DFT results

GFN1-xTB (tight binding) predicts that a 2D form of PtSe$_2$ (+1% in-plane uniaxial strain perpendicular to the shortest lattice vector) (remark: doubtful) has an electron effective mass of 0.44 electron masses.
PBE predicts that HfN$_6$Zr$_5$ in P$\bar{6}$m2 has a formation energy of -1.72 eV per atom.
PBE gives In$_3$Pd$_5$ in Pbam a density of states within about 0.4 eV of the Fermi level of 0.345 states/eV per atom.
r²SCAN+rVV10 gives ordered Hg$_{0.5}$Zn$_{0.5}$S in R3m (remark: doubtful: it includes the strain energy of another functional's geometry) a formation energy of -0.57 eV per atom.
PBE+D3(BJ) predicts that ordered WS$_{0.25}$Se$_{1.75}$ in P3m1 ((0001) in-plane biaxial strain of -1%) has an energy relative to the unstrained cell of 3.434 meV/atom and a mean in-plane stress, positive in tension of -2.611 GPa.
r²SCAN gives ordered In$_{0.5}$Sc$_{0.5}$N in P$\bar{4}$m2 (+1% biaxial strain parallel to (001), zero out-of-plane strain) a theoretical band gap of 1.61 eV.
SevenNet-l3i5 (machine-learned potential) predicts that SnTe in P$\bar{6}$m2 has a formation energy of -0.18 eV per atom. As measured, SnTe (Fm-3m) has a formation enthalpy of -61.3 kJ/mol (298 K).
PET-MAD-S 1.6 (machine-learned potential) predicts that a sheet of W2MoS5Se has a formation energy of -0.90 eV per atom.
PBEsol gives FeLa$_4$Ru$_3$Si$_4$ in I$\bar{4}$2m a volume of 20.4 Å³ per atom.
PBE0 predicts that HfO$_9$Pb$_3$Ti$_2$ in Cmmm has a theoretical band gap of 3.98 eV.
PBE+D3(BJ) gives MoSe$_4$Ta in P$\bar{6}$m2 ((0001) in-plane biaxial strain of +3%) a lattice constant a of 3.464 Å, a lattice constant c of 12.16 Å, a density of 7.793 g/cm³, a mean distance to the nearest neighbour of 2.582 Å, a shortest distance from Ta to its first shell of neighbours of 2.601 Å and a longest distance from Ta to its first shell of neighbours of 2.601 Å.
PBEsol gives CaCl$_5$Ti in C2/c (uniaxial strain ∥ [001]: -0.75%) a magnetic moment of 0.14 μB per atom.
PBEsol predicts that a sheet of VSnSe4 (+0.5% uniaxial strain in its plane, at right angles to a shortest lattice vector) has a work function of 5.43 eV.
PBE predicts that a sheet of InGaSe2 has a theoretical band gap of 1.43 eV.
HSE06@PBE gives AlBN$_2$ in Pm (+2.4% biaxial strain parallel to (001), zero out-of-plane strain) a theoretical band gap of 2.91 eV.
CHGNet 0.3.0 (machine-learned potential) predicts that ordered Sn$_{0.0625}$Ge$_{0.5625}$Si$_{0.375}$ in P3m1 ((0001) in-plane biaxial strain of -2.4%) has a volume of 22.7 Å³ per atom.
GFN1-xTB (tight binding) predicts that GaAlAs2 in P3m1 has a volume of 22.8 Å³ per atom.
r²SCAN gives AsCaO$_6$V in Cm a formation energy of -2.33 eV per atom.
PBE predicts that FeMnNiPt in Pmmm ((100) in-plane biaxial strain of +2%) (remark: not the ground state) has a magnetic moment of 1.44 μB per atom.
PBE0 gives GeO$_6$SnZn$_2$ in R3 a theoretical smallest direct gap of 4.503 eV.
LAK gives Ir3Ge7 in Im-3m (+1% uniaxial strain along [001]) a density of states within about 0.4 eV of the Fermi level of 0.134 states/eV per atom.
GFN1-xTB (tight binding) predicts that ordered Sn$_{0.5}$Ge$_{0.5}$ in C2/m ((010) in-plane biaxial strain of +3%) (remark: doubtful: it relaxed to a cell whose proportions differ from the given one's by over 8%) has a lowest optical phonon at the zone centre (negative if imaginary) of 44.85 cm⁻¹.
r²SCAN gives Ba$_2$O$_6$TiZr in Fm$\bar{3}$m (under 2.5 GPa pressure) an electron effective mass of 0.65 electron masses.
r²SCAN predicts that Sc3InB2N6 in C2 has a formation energy of -0.90 eV per atom.
MACE-MPA-0 (machine-learned potential) predicts that MnMoS$_3$ in P2$_1$/m (remark: not the ground state) has a bulk modulus of 29 GPa.
optB88-vdW predicts that As$_2$In$_5$NP$_2$ in R3m has a theoretical band gap of 0.00 eV.
r²SCAN predicts that wurtzite BN (uniaxial strain ∥ [0001]: +3%) has a static dielectric constant of 7.1. When unstrained BN (phase not stated) is measured, the static permittivity is 7.1 (298 K, from infrared measurement).
PBEsol gives InY2AlN4 in P3m1 (P3m1 order with 20% unlike pairs) an energy relative to the P3m1 order with 40% unlike pairs of -4.094 meV/atom.
PW91 predicts that NaMgPt4 in P-6 has a density of states within about 0.2 eV of the Fermi level of 0.484 states/eV per atom.
PBEsol gives B$_2$GaN$_4$Sc in Amm2 a longest distance from B to its first shell of neighbours of 1.704 Å.
SevenNet-0 (machine-learned potential) predicts that Ag$_5$Co$_6$Ru$_3$ in P3m1 has a lowest optical phonon at the zone centre (negative if imaginary) of 12.54 cm⁻¹.
PBE gives Bi8Se3S in P3m1 (+2.4% uniaxial strain along [0001], other dimensions held) (remark: doubtful) an energy relative to the unstrained cell of 2.963 meV/atom.